Compound	Symmetry	Case	Functional	Remark	Result
reaction Co(tmeda)Cl2* + SiH3* → Co(tmeda)Cl* + SiH3Cl* on Co/Si-terminated CoSi(100)	-	tmeda: tetramethylethylenediamine	optB88-vdW//rev-vdW-DF2	this method puts whole depositions too far uphill	reaction energy with each species adsorbed separately 0.21 eV
a-InGaZnO (In:Ga:Zn = 1:1:2)	-	O atom (bonded to 2 Ga and 1 Zn at 1.84 to 2.02 Å), defect-free, quenched sample 4	HSE06 on r2SCAN geometries	such values missed their lab check; a learned potential made the glass; the sign means little, as η is near 1	¹⁷O quadrupole coupling C_Q (eQV_zz/h) 4.75 MHz
structural model 2 of the SiO$_2$ film on Si$_3$N$_4$	-	Si atom (bonded to 4 N at 1.62 to 2.03 Å; 0.0 Å from the defect's centre; 6.4 Å into the amorphous Si3N4 from the interface) at a Si dangling bond (backed by three N) (charge +1; 6.4 Å into the amorphous Si3N4 from the interface) in a stack	PBEsol ΔSCF on HSE06 geometries	atoms' shifts narrowly missed their lab check; one small model of the interface; the frozen core made Si's shifts 12% too large in test molecules	Si 2p core-level shift relative to the same atom in the defect-free structure 1.60 eV; initial-state contribution to the Si 2p core-level shift relative to the same atom without the defect 1.67 eV; contribution of final-state screening to the silicon 2p XPS shift compared with the same atom without the defect -0.07 eV
perovskite-phase SrTiO$_3$	-	(111) film at -1% biaxial strain, space group C2/c, pseudocubic axes a ≤ b ≤ c	r2SCAN+rVV10	not checked against measurements; functionals disagree on whether it's polar; the soft mode is very sensitive to the pseudopotentials; its symmetry isn't settled; omits the quantum motion that keeps real SrTiO3 non-polar	ionic dipole moment per unit volume from formal charges 0.0 μC/cm2
aqueous cleavage of the In-O bond of In(OH)2(H2O)-OZn(OH)(H2O)2 (a cluster model of an oxide of In, Ga, Zn or Sn, such as IGZO or ITO) by HF with H3O⁺	-	3 further explicit waters, etchant at 1 mol/L, its parts already together, a path on which the metal first binds the new group	ωB97M-V/SMD//B3LYP-D4	this method missed its lab check; includes the metal's uptake of water; the metal may hold too few waters; forms with a further bridge, which can be much lower, were left out	G(reactant complex) − G(separated reactants) at 25 °C -106.2 kJ/mol; G(TS1) − G(separated reactants) for In–F formation at 25 °C -75.7 kJ/mol; relative Gibbs energy of intermediate 1 (bond intact, new group other than H2O on the metal center, 25 °C, separated reactants = 0) -110.5 kJ/mol; relative Gibbs energy of TS2 (2 H transfers, 25 °C, separated reactants = 0) -66.1 kJ/mol; relative Gibbs energy ΔG of INT2 (bond uncleaved, incoming non-water group bound to the metal, 25 °C, separated reactants as zero) -68.8 kJ/mol; Gibbs free energy of the product complex relative to the separated reactants at 25 °C -86.0 kJ/mol
gaseous BMe(NEt2)	-	name: (diethylamido)(methyl)boron	ωB97M-V//ωB97X-D3(BJ)	-	cation relaxation energy (E$_{relaxed}$ − E$_{neutral}$ geometry) -1.43 eV
ordered Hf$_{0.5}$Zr$_{0.5}$O$_2$	#7	defect pair of an interstitial H atom and a Zr vacancy, polar orthorhombic phase, Hf and Zr in alternate (001) planes, charge -1, C1 symmetry, local vibrational mode: the 2nd highest of 3, a bend or wag of H across its bond to O	RPBE at r2SCAN's lattice	-	wave number within the harmonic approximation 1022 1/cm
fcc Cu	-	substitutional Pt	RPBE	the same calculation in PBEsol missed its lab check	relaxation volume ΔV$_{rel}$ 4.3 Å³; slope of the defect formation energy versus biaxial strain in the (111) plane (tensile positive) -43 meV/%; formation energy change per unit tensile strain under [100] uniaxial stress -6 meV/%
hafnium oxide HfO$_2$	#29	defect pair of an interstitial H atom and F at the O position, charge 0, at a 3-fold site of O, C1 symmetry, local vibrational mode: the 2nd highest of 3	PBEsol at r2SCAN's lattice	-	wave number within the harmonic approximation 1213 1/cm
amorphous In-Ga-Zn oxide (In:Ga:Zn = 3:1:2)	-	O atom (bonded to 2 Ga and 1 Zn; 2.89 Å from the defect) at interstitial H (charge +1; as a hydroxyl; nearest metals Zn at 2.2 Å, Ga at 2.5 Å, Ga at 2.8 Å, Zn at 2.8 Å and In at 3.0 Å)	HSE06 on r2SCAN geometries	such values missed their lab check; a learned potential made the glass	¹⁷O quadrupole coupling C_Q (eQV_zz/h) 5.89 MHz
wurtzite-type GaN with strontium substituted on 12.5% and titanium on 12.5% of the cation sites	-	stress-free, one quasi-random Ga36Sr6Ti6N48 cell	r2SCAN+rVV10	not checked against measurements	longitudinal sound velocity v$_{33}$^D 7.13 km/s
model structure 2 for the SiO$_2$-on-Si(001) system	-	O atom (bonded to 2 Si at 1.61 to 1.72 Å with an angle of 146°; 3.3 Å from the defect's centre; 0.8 Å into the Si from the interface) at interstitial H (charge -1; 3.1 Å into the Si from the interface) in a stack	PBEsol ΔSCF on HSE06 geometries	atoms' shifts narrowly missed their lab check; one small model of the interface; includes this model's interface dipole	O 1s BE shift (reference: mean peak position inside the amorphous SiO$_2$, defect absent) -2.27 eV; initial-state term of the O 1s XPS chemical shift, measured from the mean peak position within the amorphous SiO$_2$ layer of the model without the defect -0.82 eV; screening contribution to the O 1s binding-energy shift with respect to the average inside the a-SiO$_2$ without the defect -1.45 eV
a-InGaZnO (In:Ga:Zn = 3:2:1)	-	O atom (bonded to 1 In, 1 Ga and 1 Zn; 2.65 Å from the defect) at an O vacancy holding one H (charge +1; as H on metal; the missing O was bonded to 2 In and 1 Zn; nearest metals In at 1.9 Å, Zn at 2.3 Å, In at 2.6 Å, Ga at 2.9 Å and Ga at 3.3 Å)	r²SCAN	such values missed their lab check; a learned potential made the glass; includes a lasting rearrangement of the glass	¹⁷O quadrupole coupling C_Q (eQV_zz/h) 4.38 MHz; quadrupole asymmetry parameter η 0.63
bare NiAl(110) surface	-	surface Ni atom (bonded to 6 Al and 4 Ni, and to W of the adsorbate; 0.2 Å below the adsorbate-free surface's top heavy atom) beside reacted WF6 (split into F5W (on Al and Ni) and F (on Al)), coverage 1.08 per nm²	r2SCAN ΔSCF on r2SCAN+rVV10 geometries	its lab check passed, but had no case like this; other products may be lower	Ni 2p3/2 binding energy (referenced to the Fermi level, calibrated to one measured line) 853.48 eV; XPS chemical shift of Ni 2p3/2 from the substrate component 0.61 eV; ΔBE_initial(Ni 2p3/2) vs. substrate peak 0.80 eV; final-state contribution to the Ni 2p3/2 core-level shift relative to the substrate peak -0.19 eV
gas-phase reaction ZnCl2(NHMe2) → ZnCl2 + HNMe2	-	-	a collision-limit estimate on r2SCAN-D4//PBE0-D3(BJ)	not checked against measurements	upper bound on log10(k∞/s⁻¹) at 200 °C 5.6; upper bound on log10(k∞/s⁻¹) at 300 °C 7.6; upper bound on log10(k∞/s⁻¹) at 400 °C 9.0
neutral complex [Hf(C$_2$H$_4$NO$_2$)$_2$(OH)$_2$(H$_2$O)] in water	-	pentagonal bipyramidal, singlet, ligand bound by 2 amine N and 2 carboxyl O; ligand, in any protonation state: glycinate	B3LYP-D4/C-PCM with no outer waters	-	harmonic wavenumber of the highest-frequency mode 3884 1/cm